Simulation summary

A substitutional palladium atom complexed with a hydrogen interstitial (Pd_Si–H_i) in elemental silicon (charge 0, spin 1/2, about C1 symmetry, nucleus: Si with 4 Si at 2.35 to 2.36 Å, 3.85 Å from the atom with the most spin) was studied in r2SCAN on HSE06 geometries, where its Voronoi spin population of the atom equals 0.028 electrons.